{"compound": "α-cristobalite SiO2(101) slab with single (Q3) silanols at a coverage of 4.9 nm⁻²", "system": "surface O atom (bonded to Si, and to Hf of the adsorbate; 0.4 Å below the adsorbate-free surface's top heavy atom) beside the adsorbed product of the step Hf-O-H* + SiCl4 → Hf-O-SiCl3* + HCl (earlier: HfCl4 binds at O-H and loses Cl as HCl, then H2O replaces the grafted group's Cl with OH, releasing HCl (three times)), surface coverage 0.61 nm⁻²", "method": "r2SCAN+rVV10", "remark": "the product may have lower forms", "length of the O–Si bond [Å]": 1.61, "surface–adsorbate O–Hf bond length [Å]": 1.93}